antimony(III) chloride (space group No. 194) | r2SCAN+rVV10 | cell volume per atom 31 Å³/atom